| Crystal | Symmetry | System | Method | Remark | Result |
|---|---|---|---|---|---|
| PdGe2 | Fm-3m | (100) surface, ending in half a plane of Pd over 2 Ge | DFT-r2SCAN | - | isotropic part of the surface stress tensor (positive for tension) 0.6 N/m |
| ZrBe5 | P6/mmm | (10-11) surface, ending in half a plane of Be over Be and ZrBe2 | DFT-r2SCAN | - | surface energy γ 2.86 J/m² |
| Bi2TeO6 | No. 14 | O-site Cl, Wyckoff position 4e at (0.26, 0.78, 0.1) | r²SCAN with HSE06 band edges | - | ZPL for capture of a valence-band hole (initial charge state -1) 2.79 eV; reorganization energy for hole capture by the q = -1 defect 1.17 eV; average phonon energy for hole capture in charge state -1 47 meV; lower limit of the Huang-Rhys parameter for hole capture at q = -1 25.0; classical activation barrier to radiationless hole capture at a centre of charge -1 0.56 eV; Eem (radiative h⁺ capture, initial charge -1) 1.62 eV |
| HgGa4As4Se | No. 160 | Ga-site Mg, 3a site (0, 0, 0.19), most favorable growth conditions for the defect | r²SCAN+rVV10 with HSE06 band edges | - | E_f(q = 0, EF = E_VBM) 1.92 eV; E_f(q = -1, EF = E_VBM) 1.94 eV |
| CaPdIn4(112) slab | No. 63 | outermost layer In, subsurface Pd | DFT-r2SCAN | - | perpendicular relaxation of the outermost indium atoms away from the slab's central plane 0.03 Å |
| Cu2Ga2Se3S | No. 5 | Ga-site Si | r²SCAN with HSE06 band edges | - | (+/0) level relative to the valence band maximum 1.52 eV; (+/0) level's depth below the conduction band minimum 0.01 eV |
| Hf2InC MAX phase(10-11) slab | - | outermost layer Hf, subsurface C | DFT-r2SCAN | - | work function φ 3.55 eV |
| LaRu2Si2 | No. 139 | neutral Si vacancy defect, Si-rich conditions | DFT-r2SCAN | - | formation energy of the unrelaxed defect 4.89 eV; total magnetic moment change ΔM 0.0 Bohr magnetons |
| CaPdIn2 | No. 63 | dilute Se solute | DFT-r2SCAN | it replaces In; with a chemical potential of -0.55 eV for the replaced atom | solution energy referenced to the solute's elemental chemical potential -0.94 eV |
| TiPd6In | P4/mmm | (100) surface, ending in TiPd2In over 4 Pd | DFT-r2SCAN | - | work function φ 4.38 eV |
| WMo3S8(0001) slab | No. 187 | outermost layer S, subsurface Mo, S, S, Mo, S, S and Mo and, on the other side, outermost layer S, subsurface W | r²SCAN+rVV10 | - | average surface energy 0.20 J/m²; cleavage energy per unit area 24.6 meV Å⁻²; mean surface stress (fxx + fyy)/2 (tension positive) 0.0 N/m |
| SrCu2O4 | I41/a | neutral Cu vacancy, Cu-rich | DFT-r2SCAN | - | formation energy of the unrelaxed defect 5.93 eV; total magnetic moment change ΔM 0.9 Bohr magnetons |
| baddeleyite-type HfO2 | - | Hf-site Ta complexed with Hf-site Sn | DFT-HSE06 | some electrons of Sn_Hf–Ta_Hf(-2) may be the host's own | (-/2-) level relative to the valence band maximum 4.99 eV; (-/2-) level's depth below the conduction band minimum 0.70 eV |
| W3CoB3(130) slab | No. 63 | outermost layer 2 B, subsurface W2B | DFT-r2SCAN | - | isotropic part of the surface stress tensor (positive for tension) 5.1 N/m |
| Na14Cd2O9 | No. 147 | Na-site Mg, Wyckoff site 6g, x = 0.04, y = 0.36, z = 0.09, growth conditions minimizing the defect's E_form | r²SCAN with HSE06 band edges | - | defect formation energy at mid-gap 0.13 eV |
| Ruddlesden-Popper SrLa2Al2O7 | No. 139 | Al-on-La antisite defect | r²SCAN with HSE06 band edges | - | ZPL position for electron capture by a center of charge +1 3.48 eV; Franck-Condon shift dFC for capture of an electron by a center of charge +1 1.21 eV; mean phonon energy of the q → q − 1 electron-capture transition with q = +1 49 meV; lower bound on the Huang–Rhys factor S for electron capture in charge state +1 24.7; classical electron capture barrier for charge state +1 1.07 eV; Eem (radiative e⁻ capture, initial charge +1) 2.27 eV |